InGaZnO4 (amorphous, quench rate = 3 K/ps), O atom (bonded to 3 In and 1 Zn at 1.99 to 2.21 Å), pristine structure from quench run 2 by LAK on r2SCAN geometries (remark: such values missed their lab check; a learned potential made the glass) → nuclear quadrupole coupling constant C_Q of ¹⁷O -1.69 MHz
hydroxylated α-cristobalite SiO2(101) (single silanols, 4.9 OH/nm²), surface O atom (bonded to Si, and to Zr of the adsorbate; 0.3 Å below the adsorbate-free surface's top heavy atom) beside reacted Zr(NMe2)4 (turned into C8H26N4Zr (with H2 from the slab, on O)), adsorption density 0.61 nm⁻² by r2SCAN ΔSCF on r2SCAN+rVV10 geometries (remark: its lab check passed, but had no case like this; other products may be lower) → O 1s BE (vs. E_vac of the adsorbate-free surface, one-point calibration to experiment) 536.31 eV, ΔE_B(O 1s) relative to the substrate line -1.66 eV, O 1s CLS in the initial-state approximation, relative to the substrate peak -0.82 eV, relaxation contribution to the O 1s chemical shift with respect to the substrate peak -0.84 eV
amorphous HfO2 with 6.7×10¹⁴ OH/cm², reaction OH* + aniline → NHPh* + H2O, A = 1.19 nm², P = 10 Pa by transition-state theory on r2SCAN+rVV10 (remark: this method missed its lab check on sticking probabilities; one patch of a glass that a learned potential made) → k_B T² d ln k/dT for the reaction from the adsorbed state at 250 °C 0.95 eV, log10 of the pre-exponential factor for the reaction from the adsorbed state in s⁻¹ at 250 °C 13.2, log10 of the rate constant from the adsorbed state in s⁻¹ at 250 °C 4.1, log10(k_rev/s⁻¹) at 250 °C 13.0, log10 of the reactive sticking probability at 250 °C -4.0
otherwise hydrogen-terminated Si(110) surface, reaction Si4H10(g) → Si2H5* + Si2H5* (dissociative adsorption) at two bonded surface atoms (bare Si and bare Si), surface cell area 1.25 nm² by HSE06-D3(BJ)//r2SCAN+rVV10 with a CCSD(T) cluster correction (remark: not checked against measurements) → adsorption energy prior to reaction, negative for binding -0.80 eV, E_rxn (product vs. separated reactants) -2.80 eV
CCO(a) → C2(a) + O(a) on the Ru(0001) facet by RPBE//rev-vdW-DF2 → activation energy from the adsorbed reactant 2.32 eV